First-principles data

## α-cristobalite SiO2(101) with 4.9 single silanols per nm², band of the Si-O stretch of OH bonded to Hf and Si (one mode per cell) at the reacting site after the step O-HfCl3* + glycol → O-HfCl2(OCH2CH2OH)* + HCl (earlier: HfCl4 binds at O-H and loses Cl as HCl), 1.6 nm² cell
PBEsol results
remark: not checked against measurements; another conformer than in r2SCAN+rVV10; the product may have lower forms
IR band intensity per simulation cell (electric field along the surface normal): 44 km/mol